DFT results

CsAl2SbTe2 (P-4m2), (110) surface by r2SCAN+rVV10 → semilocal ionization energy 4.72 eV, electron affinity at the semilocal level 3.32 eV